Simulation summary

Within r2SCAN meta-GGA, nickel-site silver (site 1 of 3) in hexagonal CrNi₇ in P-6m2, #187 (on 1 of 21 sublattice sites) (remark: doubtful) is found to have a net μ_spin per cell of 20.59 μB.
Vanadium-site arsenic in scheelite-type scandium vanadate (on 1 of 8 sublattice sites) was studied in vdW-DF (remark: doubtful: it includes the strain energy of another functional's geometry), where its substitution energy equals 5.31 eV.
Within vdW-DF2, MnFe2Pt8 in C2/m is found to have a DOS near E_F (about ±0.4 eV) of 1.022 states/eV per atom, a spin polarization around the Fermi energy of -7.24 % and a largest single-site spin moment (m_max) of 3.606 μB.
Within HSE06 hybrid DFT, a (11-20)-oriented surface of trigonal Ga₂Ir₂LaSr in P-3m1, #164 (8.6 Å thick layer) is found to have a calculated E_gap of 0.00 eV.
A neutral boron antisite on the carbon site in alpha-B₂CU (simulation box of 32 atoms) was studied in DFT (PBEsol), where its DOS near E_F (about ±0.4 eV) equals 0.997 states/eV per atom and its spin polarization around the Fermi energy equals 10.05 %.
Within DFT (PBEsol), monoclinic BrC₄IK₂N₄ in C2/m, #12 (remark: doubtful) is found to have a direction-averaged hole mass m_h (harmonic mean) of 1.756 m₀.
Within r2SCAN meta-GGA, monoclinic As₆Ga₆InSb in Cm, #8 is found to have an a-axis lattice constant of 7.101 angstrom, a lattice constant b of 4.099 angstrom and a lattice parameter c of 23.62 angstrom.
Within HSE06 hybrid DFT, tetragonal AgC₂Na in P4/mmm, #123 is found to have a calculated E_gap of 2.16 eV.
A (010)-oriented surface of monoclinic C₄HfW₂Zr in C2/m, #12 (4.7 Å thick layer) was studied in r2SCAN meta-GGA, where its ⟨d_NN⟩ equals 2.125 angstrom, its vertical distance between the film's topmost and bottommost nuclei equals 3.226 angstrom and its minimum interatomic distance equals 2.049 angstrom.
tetragonal Ag₃Ba₂Ge₃InLi in P-4m2, #115 was studied in PET-OMat-S (machine-learned potential), where its Hill-averaged shear modulus G_H equals 18.52 GPa, its isotropic Young's modulus in the Voigt–Reuss–Hill (VRH) scheme equals 49.07 GPa, its stiffness matrix element C11 equals 72.13 GPa, its stiffness matrix element C12 equals 23.84 GPa, its stiffness matrix element C13 equals 41.60 GPa and its stiffness matrix element C33 equals 63.82 GPa.
A neutral vacancy on the platinum sublattice (10-fold site) in monoclinic HfNiPt₂Si₄ in Pm, #6 (simulation box of 32 atoms) was studied in v2-sregTM, where its DOS near E_F (about ±0.4 eV) equals 0.370 states/eV per atom.
A (001)-oriented surface of cubic PoY in Fm-3m, #225 (15.6 Å thick layer) was studied in DFT (PBEsol), where its E_surf equals 0.21 J/m2.
A (100)-oriented surface of tetragonal As₂Co₂Zr in P4/nmm, #129 (5.9 Å thick layer) was studied in DFT (PBEsol), where its ⟨d_NN⟩ equals 2.366 angstrom, its vertical distance between the film's topmost and bottommost nuclei equals 4.822 angstrom and its minimum interatomic distance equals 2.197 angstrom.
Within DFT (PBEsol), Fe substituting for Ga in chalcopyrite AgGaSe2 in I-42d (10% Fe) is found to have a calculated electronic gap between occupied and empty levels of 0.000 eV.
A neutral Bi vacancy in Ga2BiSbO8 in Cmmm (48-atom cell, from the pure elements) was studied in SevenNet-l3i5+D3(BJ) (machine-learned potential), where its E_form equals 10.20 eV.
Within HSEsol, a (10-10)-oriented surface of rhombohedral Al₂Ti₃W₃ in R32, #155 (4.1 Å thick layer) (remark: doubtful: it includes the strain energy of another functional's geometry) is found to have an E_surf of 2.44 J/m2.
Within PET-OMat-S (machine-learned potential), LaTa2Fe3 in P4/mmm is found to have a V/N of 16.2 A^3/atom.
cubic AlIrMgTi in F-43m, #216 was studied in v2-sregTM, where its calculated minimum vertical band gap equals 1.327 eV.
Within DFT (PBEsol), a (110)-oriented surface of cubic LuPo (lutetium polonide) in Fm-3m, #225 (10.9 Å thick layer) is found to have a work function Φ of 3.44 eV.
A (100)-oriented surface of tetragonal F₃KLi₂ in I4/mmm, #139 (5.6 Å thick layer) was studied in DFT (PBEsol), where its VBM depth below vacuum equals 7.04 eV.
Hf3ZrPd4Cu4In4 in P-43m was studied in PET-MAD-S 1.6 (machine-learned potential), where its bulk modulus B equals 131 GPa.
Platinum-site aluminum in hexagonal BaPt in P6₃/mmc, #194 (6.25% Al doping) was studied in r2SCAN meta-GGA (remark: doubtful), where its net μ_spin per cell equals 0.003 μB and its largest single-site spin moment (m_max) equals 0.000 μB.
L12 CrNi₃ in Pm-3m, #221 was studied in DFT (PBEsol), where its stiffness matrix element C44 equals 159.6 GPa, its largest single-site spin moment (m_max) equals 2.019 μB, its Poisson's ratio (Voigt–Reuss–Hill average) equals 0.280, its longitudinal wave velocity of the polycrystalline aggregate equals 6.591 km s⁻¹, its speed of sound (shear waves, polycrystal) equals 3.644 km s⁻¹ and its θ_D from the mean sound velocity equals 548.9 K.
A neutral interstitial nitrogen atom in tetragonal In₂Pd₉Y in P4/mmm, #123 (vs. pure elements, 24 atoms/cell) was studied in vdW-DF2 (remark: doubtful: it includes the strain energy of another functional's geometry), where its E_form equals 2.81 eV.